Simulation summary

InB<sub>4</sub>P<sub>2</sub>As<sub>3</sub> (space group Imm2) by hybrid DFT (HSE06) → calculated band gap 0.00 eV
Hf<sub>3</sub>Fe<sub>2</sub>Ni intermetallic (space group I4/mmm), I4/mmm ordered phase, 56% dissimilar pairs by hybrid DFT (HSE06) → density of states within about 0.4 eV of the Fermi level 0.444 states/eV per atom
LuSb2O4Cl (space group P4/mmm) by WC → calculated smallest direct gap 1.331 eV
oP10-iron tetraboride, +3% (001) biaxial strain by DFT (r2SCAN) → longest distance from B to its first shell of neighbours 2.153 Å, strain normal to the (001) plane -1.796 %